Simulation summary

At the PBEsol level, the (10-10) surface of NiAs-type NiBi (P63/mmc) (7.1 Å film) shows a surface energy per unit area of 0.89 J/m². At the revPBE level, L10 GaTi(110) (9.8 Å film) (remark: doubtful: it includes the strain energy of another functional's geometry) shows a surface energy per unit area of 1.28 J/m².